First-principles data

TPSS run on diamond cubic Si (space group Fd-3m) (remark: without LO-TO splitting) finished: highest zone-center phonon = 508 cm-1 [measured: highest zone-centre phonon = 520 cm⁻¹ (Raman scattering)]
DFT-PBEsol run on CoCl2, two-dimensional crystal, uniaxially strained by -1.5% along a shortest lattice vector (remark: without LO-TO splitting) finished: highest zone-center phonon = 270 cm-1